Calculated properties

transition-state theory on PBEsol run on single Mo atom adsorbed on Ta(100) (remark: the same calculation in r2SCAN+rVV10 missed its lab check on barriers; the prefactor is assumed, and may be tenfold off) finished: jump rate per path along the easiest diffusion direction at 25 °C = 1.2e-11 s⁻¹, jump rate per path along the easiest diffusion direction at 100 °C = 9e-07 s⁻¹, jump rate per path along the easiest diffusion direction at 250 °C = 0.34 s⁻¹, jump rate per path along the easiest diffusion direction at 400 °C = 450 s⁻¹
PBEsol ΔSCF on r2SCAN+rVV10 geometries run on pristine (-111) facet of m-HfO2, C atom (in C4F5; bonded to 2 C and F) of reacted hexafluorobutadiene (split into C4F5 (on Hf and O) and F (on Hf)), coverage 0.76 per nm² (remark: not checked against measurements; other products may be lower; less sure, as electrons probably drifted into a level that the hole pulls down) finished: core-level C 1s binding-energy shift (relative to C bonded to 2 C and F in gaseous C4F6) = -0.87 eV
LAK on r2SCAN geometries run on amorphous InGaZnO4 cooled from the melt at 3 K/ps, Ga atom (bonded to 5 O; 3.67 Å from the defect) at an O vacancy (charge 0; the missing O was bonded to 1 In, 1 Ga and 1 Zn; nearest metals Ga at 1.5 Å, Zn at 1.8 Å, In at 1.8 Å, In at 3.4 Å and Zn at 3.4 Å) (remark: such values missed their lab check; a learned potential made the glass) finished: ⁷¹Ga quadrupolar coupling constant C_Q = -12.6 MHz
HSE06 (relaxed in HSE06) run on O vacancy in amorphous In–Ga–Zn–O with a cation ratio In:Ga:Zn of 4:2:3 (remark: a learned potential made the glass; not checked against measurements; the RPA puts such levels lower in energy) finished: standard deviation over samples of the +2/0 transition level, between each charge's most stable site = 0.11 eV
HSE run on theta-Al2O3, complex of a nitrogen atom occupying an oxygen lattice site and a vacancy on the oxygen sublattice, in its lowest form at each charge (remark: not checked against measurements) finished: formation energy change ΔE_form at the VBM for defect charge +1 and a -1.5% hydrostatic change in cell volume = 58 meV, formation energy change ΔE_form at the VBM for defect charge +1 and a +1.5% hydrostatic change in cell volume = -67 meV, E_form(ε_biax = -2%) − E_form(ε_biax = 0), (001) plane, q = +1, EF = EV = -54 meV, E_form(ε_biax = +2%) − E_form(ε_biax = 0), (001) plane, q = +1, EF = EV = -34 meV, change in defect formation energy at -1% strain under uniaxial stress along [100], charge state +1, Fermi level at the VBM = -2 meV, change in defect formation energy at +1% strain under uniaxial stress along [100], charge state +1, Fermi level at the VBM = -9 meV
r2SCAN+rVV10 run on SrRuO3/t-BaTiO3 (P4mm)/SrRuO3 (001) junction with RuO2-terminated electrodes at zero bias (short circuit), 17 cation planes thick, ending in BaO, cubic perovskite SrRuO3 strained to fit the film, abrupt single-domain model, with Sr in place of all the outermost cations at its top interface, polarized toward the top interface (remark: not checked against measurements; sensitive to spin) finished: out-of-plane electric field in the film (negative when opposite to the polarization) = -2.3 MV/cm
r2SCAN+rVV10 on r2SCAN geometries run on bare p(2×2)-reconstructed Si0.5Ge0.5(100) surface with buckled dimers, one impact of a neutral 25 eV Ar atom, incident along the normal, aimed at a point 0.1 Å from the highest Si atom, on a line that passes 0.10 Å from Si 0.9 Å below the top and 1.97 Å from Ge 3.1 Å below the top, slab at 0 K, at the moment of the greatest force on the projectile (remark: not checked against measurements; one trajectory, not a mean) finished: potential energy referenced to the undisturbed surface and a distant projectile = 12.32 eV
r2SCAN on HSE06 geometries run on alpha-quartz SiO2 (P3221, trigonal), complex of a magnesium atom occupying a silicon lattice site and a nitrogen atom occupying an oxygen lattice site, charge -1, spin 1, about C1 symmetry, nucleus: Mg with 3 O at 1.84 to 1.86 Å and 1 N at 2.12 Å, part of the defect, 2.12 Å from the atom with the most spin finished: e²qQ/h for ²⁵Mg = 21.7 MHz, spin density integrated over the atom's Voronoi cell = -0.001 electrons